Calculated properties

| Crystal | Space group | System | Method | Remark | Surface energy [J/m2] |
|---|---|---|---|---|---|
| AsGa5Sb4 | #8 | (010) surface, 4.3 Å film | r²SCAN+rVV10 | doubtful: it includes the strain energy of another functional's geometry | 0.57 |
| MoN2W | #44 | (100) surface, 7.1 Å film | PET-MAD-S 1.6 (machine-learned potential) | - | 2.07 |
| LaCu2Si2 | I4/mmm | (100) surface, 4.1 Å film | GGA-PBEsol | - | 1.59 |
| BInNSb | #160 | (11-20) surface, 7.2 Å film | r2SCAN meta-GGA | - | 0.55 |
| CGeSi2 | #156 | (11-20) surface, 6.9 Å film | PET-OMAD-S (machine-learned potential) | - | 0.61 |
| PtNiGeSi | P21/m | (010) surface, 7.2 Å film | PET-OMat-S (machine-learned potential) | - | 1.29 |
| B6La | #221 | (111) surface, 9.5 Å film | GGA-PBE | doubtful: it includes the strain energy of another functional's geometry | 1.53 |
| monoclinic Ga2O3 | - | (100) surface, 18.2 Å film | SevenNet-0 (machine-learned potential) | - | 0.46 |